PBEsol ΔSCF on r2SCAN+rVV10 geometries predicts that a B atom (bonded to 3 Cl, and to O of the surface) of intact adsorbed BCl3 on amorphous HfO2 with 6.7 F atoms/nm² (coverage = 0.84/nm2) (remark: its lab check passed, but had no case like this; one small patch, and a learned potential made the glass; the surface is metastable, as it has a lower form) has a B 1s binding energy (referenced to the vacuum level of the adsorbate-free surface, calibrated to one measured line) of 198.55 eV. HSE06 ΔSCF on r2SCAN+rVV10 geometries predicts that a B atom (in BCl; bonded to Cl, and to 2 O of the surface) of the adsorbed product of the step O-H* + O-BCl2* → (O)2BCl* + HCl (earlier: BCl3 binds at O-H and loses Cl as HCl) on InGaZnO4 (amorphous, 6.9 surface OH per nm²) (coverage = 0.86/nm2) (remark: its lab check passed, but had no case like this; one small patch, and a learned potential made the glass; the surface is metastable, as it has a lower form; the product may have lower forms) has a B 1s binding energy (referenced to the vacuum level of the adsorbate-free surface, calibrated to one measured line) of 196.71 eV. r2SCAN ΔSCF on r2SCAN+rVV10 geometries predicts that a B atom (in B2H6; bonded to 3 H, and to O of the surface) of reacted B2H6 (rearranged) on hydroxylated hexagonal La2O3(0001), with 10.0 OH per nm² (coverage 0.83 per nm²) (remark: its lab check passed, but had no case like this; one of several forms of this termination; the surface is metastable, as it has a lower form; other products may be lower; a little less sure, as it converged slowly) has a B 1s binding energy (referenced to the vacuum level of the adsorbate-free surface, calibrated to one measured line) of 193.72 eV. r2SCAN ΔSCF on r2SCAN+rVV10 geometries gives a B atom (bonded to 3 I, and to O of the surface) of intact adsorbed BI3 on α-cristobalite SiO2(101) surface with 4.9 single silanol groups per nm² (coverage = 0.61/nm2) (remark: its lab check passed, but had no case like this) a B 1s binding energy (referenced to the vacuum level of the adsorbate-free surface, calibrated to one measured line) of 198.08 eV.